{"compound": "rocksalt YSe", "space_group": "Fm-3m", "method": "r2SCAN", "elastic constant C44 [GPa]": 16.53, "Poisson's ratio (Hill average)": 0.317, "longitudinal speed of sound in a polycrystal [km/s]": 4.759, "transverse speed of sound in a polycrystal [km/s]": 2.462, "elastic Debye temperature [K]": 284.9}